interstitial C at the asymmetric 48.9° grain boundary (1 -4 0)/(-10 -2 7) (Σ51) in bcc Mo, site ranked 104 of 123 from the most stable by a learned potential, 0.81 solute atoms per nm² by PBEsol + Landauer transport (remark: the same calculation in r2SCAN missed its lab check on pure metals' clean boundaries) => ΔRA relative to the clean boundary -0.007 fΩ m², RA 0.975 fΩ m², mean electron reflection probability for incidence from the (1 -4 0) grain 56.1 %, mean electron reflection probability for incidence from the (-10 -2 7) grain 53.9 %, area-normalized Landauer conductance 0.5638 ×10¹⁵ S/m²
fcc Cu Σ7(321)[-111] symmetric tilt GB with Al solute, substitutional solute on the Cu site, 1.05 atoms nm⁻² by r2SCAN + Landauer transport (remark: this method missed its lab check on pure metals' clean boundaries; may not be converged) => ΔRA relative to the clean boundary -0.005 fΩ m², RA 0.152 fΩ m², mean electron reflection probability 14.8 %, area-normalized Landauer conductance 0.9753 ×10¹⁵ S/m²
N at the (11-24)[1-100] symmetric tilt grain boundary in hcp Ru, interstitial, 3.1 solute atoms per nm² by PBEsol + Landauer transport (remark: the same calculation in r2SCAN missed its lab check on pure metals' clean boundaries; may not be converged) => ΔRA relative to the clean boundary -0.142 fΩ m², RA 0.600 fΩ m², mean electron reflection probability 51.2 %, area-normalized Landauer conductance 0.8542 ×10¹⁵ S/m²